Computed values

amorphous In-Zn-O with In:Zn = 1:3, O atom (bonded to 2 In and 2 Zn; 3.82 Å from the defect) at an O vacancy holding one H (charge -1; as H on metal; the missing O was bonded to 1 In and 3 Zn; nearest metals Zn at 1.5 Å, Zn at 1.9 Å, In at 2.2 Å, Zn at 2.7 Å and Zn at 2.9 Å) / r2SCAN meta-GGA (remark: such values missed their lab check; a learned potential made the glass; it may ionize in a larger cell; metals trap two of the electrons, and in HSE06 such forms are almost never as stable as charge +1) / C_Q(¹⁷O): 1.48 MHz / quadrupolar asymmetry: 0.11
SiH3SiH2SiH2 adsorbate on delta-Ni2Si(100) indexed with b < a < c, Ni termination, precovered with CO at 5.7 nm⁻², 1.05 nm² surface supercell / optB88-vdW//rev-vdW-DF2 (remark: the same calculation in rev-vdW-DF2 missed its lab check on clean surfaces; the layer rearranges into a higher form than its reference, and a lower one may exist; an adsorbate has partly split) / change in adsorption energy relative to the clean surface (positive = weaker binding): 1.84 eV
reaction Mo((CH3)3CN)2Cl2* + B* → Mo((CH3)3CN)2Cl* + BCl* on Mo(110) precovered with 24.0 B per nm², 1.75 nm² surface supercell / r2SCAN+rVV10//rev-vdW-DF2 (remark: the same calculation in rev-vdW-DF2 missed its lab check on clean surfaces' barriers; an adsorbed state may be short-lived; the barrier may be far too high, as the path may not begin at the reactant's lowest pose; the search may have missed a lower arrangement of the layer) / E_act vs. separately adsorbed reactants: 3.28 eV
indium monophosphide (InP), H_i-B_In pair, charge -1, C3v symmetry, local vibrational mode: the 7th highest of 7 found about its light atoms, 2-fold degenerate, in a phonon gap / r2SCAN meta-GGA (remark: its lab check passed, but had no case like this; the defect has a further local mode, which wasn't calculated) / ω_harm: 227 1/cm / harmonic local-mode frequency with boron-10 substituted for the defect's boron-11 atom: 228 1/cm
the aqueous cleavage of the Ge-Si bond of Ge(SiH3)2(OH)-SiH3 (a cluster model of SiGe) by water (helped by NH3), 3 further explicit waters, etchant at 1 mol/L, associative path / PBE0-D3(BJ)/SMD//B3LYP-D4 (remark: this method missed its lab check; no saddle was found, so a constrained structure stands in for it) / Gibbs energy of the Ge–Si cleavage transition state (TS2) at 25 °C measured from the reactants at infinite separation: 116.8 kJ/mol
InGaZnO4 (P2/m), Li on Zn's site next to W on In's site, Ga and Zn ordered in rows, charge +1, spin 1/2, on the In site with 6 O at a mean 2.19 Å, about C1 symmetry, nucleus: In with 6 O at 2.14 to 2.26 Å, 3.34 Å from the atom with the most spin / r2SCAN on HSE06 geometries (remark: sensitive to the k-mesh) / C_Q(¹¹⁵In): 149 MHz / net unpaired spin inside the atomic Voronoi polyhedron: 0.019 electrons
CdTe:As (F-43m, N_As = 9.0×10²⁰ cm⁻³, 6.25% of Te sites), neutral dopants in a periodic supercell, lattice constants fixed at the undoped r2SCAN+rVV10 values, without SOC / LAK on r2SCAN geometries (remark: not checked against measurements) / number of delocalised holes introduced per dopant: 1
O-precovered Ru(0001) (0.25 ML, hcp sites, 2×2), surface Ru atom (bonded to O and 9 Ru, and to O of the adsorbate; 0.9 Å below the adsorbate-free surface's top heavy atom) beside intact adsorbed Hf(MeCp)2Me(OMe), adsorbate coverage of 0.57 per nm² / r2SCAN+rVV10 (remark: at best metastable, as a reacted form is lower) / bonded Ru–O distance: 2.12 Å / d_min(Ru–Ru): 2.55 Å / maximum Ru–Ru bond length: 2.92 Å / Ru–O(ads) bond length: 2.21 Å
ligand-dissociation step Ir(cyclo[CH2CHCHCHCHCH])* ⟶ Ir* + cyclo[CH2CHCHCHCHCH]* at the Ir(100) surface / r2SCAN+rVV10//rev-vdW-DF2 (remark: the same calculation in rev-vdW-DF2 missed its lab check; an earlier saddle may be higher) / E_TS − E_IS, with the adsorbed reactant as initial state: 0.57 eV
zinc-blende GaAs (F-43m), N on As's site next to interstitial H, charge 0, spin 1/2, about C3v symmetry, nucleus: As with 4 Ga at 2.45 to 2.48 Å, 8.4 Å from the atom with the most spin, mean of 6 alike / PBEsol on HSE06 geometries / ⁷⁵As nuclear quadrupole coupling constant: 11.1 MHz / net unpaired spin inside the atomic Voronoi polyhedron: 0.002 electrons
divanadium nitride (V2N) (P-31m, no. 162), gold diffusing by the vacancy mechanism, replacing vanadium, with a vanadium-site vacancy as its partner / RPBE on r2SCAN geometries (remark: the same calculation in r2SCAN missed its lab check) / diffusion activation energy at constant vacancy concentration: 2.03 eV
adsorbed N(CH3)2 on Al-terminated NiAl(100) / optB88-vdW//rev-vdW-DF2 (remark: the same calculation in rev-vdW-DF2 missed its lab check) / E_form (ref. CH4(g), NH3(g), H2(g)): 0.29 eV
clean (-111) surface of ZrO2 in the monoclinic phase, band of the rock of CH3 bonded to N (mixed with the antisymmetric N-C stretch of CH3 bonded to N; the 2nd highest in wavenumber of 3 such; 3 modes per cell) at the reacting site after the step SiMe3(NMe2) → SiMe3* + NMe2*, 1.3 nm² supercell / DFT (PBEsol) (remark: such values missed their lab check in r2SCAN+rVV10; the product may have lower forms) / harmonic freq. (intensity-weighted avg.): 1097 1/cm
bare TiN(100), F atom (in FS; bonded to S) of reacted SF4 (split into FS (on Ti) and 3 × F (on Ti)), coverage 0.86 per nm² / r2SCAN ΔSCF on r2SCAN+rVV10 geometries (remark: not checked against measurements; other products may be lower) / ΔE_B(F 1s) + Φ(adsorbate-free surface), relative to the average over 4 F bonded to S in gaseous SF4: -6.58 eV / initial-state part of the F 1s shift (relative to F bonded to S in gaseous SF4, a mean over 4 such atoms, after adding the adsorbate-free surface's work function): -3.30 eV / final-state (screening) part of the F 1s shift (relative to F bonded to S in gaseous SF4, a mean over 4 such atoms, after adding the adsorbate-free surface's work function): -3.28 eV
a single V adatom on 4H-SiC(0001), with one H on each top Si atom / HSE06+D3(BJ)//r2SCAN+rVV10 (remark: the same calculation in r2SCAN+rVV10 missed its lab check on metal adatoms) / E_ads (vs. isolated atom, negative = bound): -1.030 eV
Mo(110)/m-HfO2(010)/Mo(110) (+5.6 O/nm²), Hf atom (bonded to 6 O at 2.05 to 2.26 Å and 1 N at 2.09 Å; bonded to the added N; 3.2 Å into the monoclinic HfO2(010) from the electrode's outer plane) at N on O's site (1.7 Å into the monoclinic HfO2(010) from the electrode's outer plane) in a stack / r2SCAN ΔSCF (remark: atoms' shifts narrowly missed their lab check; one small model of the interface; the shift's zero is unsure by a few tenths of an eV; the frozen core made Hf's shifts 21% too large in test molecules) / binding-energy shift of the Hf 4f photoelectron line from its mean position in defect-free m-HfO2(010) at 3–5.5 Å from the metal: -0.81 eV
amorphous In-Ga-Zn-O (In:Ga:Zn = 1:4:1), Ga atom (neighbours O at 1.81, 1.83 and 1.91 Å; H at 1.58 Å; nearest metal Ga at 3.02 Å; 1.58 Å from the defect) at an O vacancy holding one H (charge -1; as H on metal; the missing O was bonded to 1 In, 2 Ga and 1 Zn; nearest metals Ga at 1.7 Å, Zn at 2.1 Å, In at 2.3 Å, Ga at 2.6 Å and Ga at 3.4 Å) / r2SCAN ΔSCF (remark: not checked against measurements; a learned potential made the glass; metals trap two of the electrons, and in HSE06 such forms are almost never as stable as charge +1; includes a lasting rearrangement of the glass; without the cell's charged background, about 0.2 eV higher per unit of positive charge) / XPS chemical shift ΔE_b of the Ga 2p level relative to its mean in the defect-free film: 0.02 eV
ordered Hf0.5Zr0.5O2 (Pc, no. 7), H_i-Y_Zr pair, polar orthorhombic phase, Hf and Zr in alternate (001) planes, charge -1, spin 1/2, about C1 symmetry, nucleus: Zr with 7 O at 2.11 to 2.28 Å and 1 H at 2.50 Å, with the most spin / HSE06 hybrid DFT (remark: hardly checked against measurements for such a metal; this charge is never the stable one; the orbital term is left out, and may be large; the isotropic part lacks core polarization) / axial hyperfine parameter b of ⁹¹Zr (defined by A∥ = a + 2b): -18.5 MHz
non-crystalline La2Si2O7, reaction Si-O + HCl → Si-Cl + H-O of one molecule with one Si-O bond, one representative site: d(Si–O) = 1.69 Å, attacked Si neighbors 4 O, leaving O neighbors 2 Si + 1 La, ∠Si–O–X = 90°, 135° from this bond / PBE0-D3(BJ) on r2SCAN+rVV10 geometries (remark: a learned potential made the glass) / computed zone-center band gap of the bare supercell before adding the molecule: 6.59 eV / computed zone-center band gap of the supercell with the intact molecule next to the reaction site: 5.99 eV / computed product-state energy gap of the cell at the Gamma point: 5.97 eV
Si2Cl6 adsorbed on the bare (111) facet of Al, intact molecule, surface coverage 0.91 nm^-2 / rev-vdW-DF2 (remark: the same calculation in r2SCAN+rVV10 missed its lab check; partly dissociated, with a bond stretched by over 18%; at best metastable, as a reacted form is lower in r2SCAN+rVV10) / E_slab+ads − E_slab − E_ads,free: -1.36 eV
gaseous RuF(OH), name: fluoro(hydroxo)ruthenium / G0W0@ωB97X-D3(BJ)//ωB97X-D3(BJ) (remark: not checked against measurements) / binding energy of occupied level 13, counted from the highest, with levels of like energy grouped: 15.1 eV / binding energy of occupied level 14, counted from the highest, with levels of like energy grouped: 16.8 eV / binding energy of occupied level 15, counted from the highest, with levels of like energy grouped: 17.5 eV / binding energy of occupied level 16, counted from the highest, with levels of like energy grouped: 30.0 eV / binding energy of occupied level 17, counted from the highest, with levels of like energy grouped: 30.6 eV / binding energy of occupied level 18, counted from the highest, with levels of like energy grouped: 34.6 eV
perovskite BaTiO3 with 1 Ca for Ba and 1 Hf for Ti in 8 formula units, one quasi-random cell, stress-free, space group R3m, pseudocubic axes a ≤ b ≤ c / DFT (PBEsol) (remark: not checked against measurements; the cell is polar, so this may be a frozen ferroelectric's response; includes local shifts around the defects) / P_ion (formal charges): 23.7 μC cm⁻²
adatom-reconstructed clean Si(111)-2×2, reaction SiH2Br2(g) → SiH2Br* + Br* (dissociative adsorption; SiH2Br goes to the Si rest atom and Br to the Si adatom) at an adatom and the nearest rest atom (bare Si and bare Si), surface cell area 1.54 nm² / r2SCAN+rVV10 (remark: this method missed its lab check on barriers; a lower path may exist) / ΔE‡ (from the adsorbed state): 0.35 eV / E_TS relative to separated reactants: -0.13 eV / ΔE‡_rev: 2.13 eV / max(E_j − E_i) over all states i and later states j of the reaction path: 0.35 eV
N out-diffusion at the Al/Ir-terminated IrAl(110) surface, N coverage 5.9 atoms/nm² (3 per cell), most weakly bound atom moving from its most stable subsurface site (depth ≤ 2.15 Å) to its most stable surface site, the rest staying adsorbed / r2SCAN+rVV10 on rescaled rev-vdW-DF2 geometries (remark: not checked against measurements; the layer reconstructs the surface, and other reconstructions may be lower; a lower route may have been missed; the saddle leads to a state with another adatom moved) / E_a (overall, without ZPE): 0.89 eV